DFT results

Sb4OSe4Te in Cm, -1.5% biaxial strain in the (100) plane | PBE+D3(BJ) | volume per atom 25.9 Å3/atom
AuAsF4 in Cmmm | PBEsol | electron effective mass m* 0.65 m_e